Calculated properties

Q: What does DFT-PBEsol give for SmAuGe (Cmc21) (-2% biaxial strain in the (0001) plane)?
A: The average DOS within approximately ±0.4 eV of the Fermi level is 2.587 states/eV per atom, the largest on-site spin moment is 5.536 μ_B, the energy relative to the unstrained structure is 8.535 meV atom⁻¹ and the mean in-plane normal stress in the tension-positive convention is -3.048 GPa.

Task: estimate the PBEsol+D3(BJ) result for Mg2GaBiO6 (R3, No. 146).
Answer: atomic volume 11.1 Å3/atom

Task: estimate the DFT (r2SCAN) result for InAlTe2 (Cm, No. 8) (uniaxial [100] strain of -1.5%).
Answer: energy relative to the unstrained structure 0.990 meV atom⁻¹ and uniaxial stress σ (positive in tension) -0.640 GPa

Task: estimate the DFT (r2SCAN) result for Li2HAsS4 (P1).
Answer: electron band mass 1.02 mₑ

Q: What does SCAN+rVV10 give for Ga2TeSe4 (I4/m) (-1% uniaxial strain along [001])?
A: The electron band mass is 0.25 mₑ.

Q: What does hybrid DFT (HSE06) give for MgTiAu4 (Cmmm)?
A: The elastic-constant Debye temperature TD is 250.1 K.

Task: estimate the vdW-DF-cx result for Ba2Ag4Sn3P (P-4m2, No. 115) (remark: doubtful: it includes the strain energy of another functional's geometry).
Answer: formation energy per atom -0.40 eV per atom

Q: What does TASK give for NiZrGeAs (P4/nmm, No. 129) (pressurized to 8 GPa) (remark: doubtful: the run may have ended in a false, metastable or unconverged electronic or spin state)?
A: The magnetic moment per atom is 0.04 μ_B/atom.

Q: What does DFT-PBEsol give for PbZn6Te7 (R3m, No. 160)?
A: The atomic volume is 30.0 Å3/atom.

Q: What does DFT-PBEsol give for ZnGaNO (Pca21, No. 29) (uniaxial [100] strain of +3%)?
A: The reciprocal of the direction-averaged inverse hole effective mass is 0.405 mₑ, the energy relative to the unstrained structure is 6.447 meV atom⁻¹ and the uniaxial stress σ (positive in tension) is 6.143 GPa.

Q: What does r2SCAN+SOC give for HfPd2In (P4/mmm, No. 123)?
A: The average DOS within approximately ±0.2 eV of the Fermi level is 0.461 states/eV per atom and the mean Fermi velocity ⟨vF⟩ is 4.352 10⁵ m/s.

Task: estimate the DFT (r2SCAN) result for Al3P2As (C2/c, No. 15).
Answer: formation energy per atom -0.33 eV per atom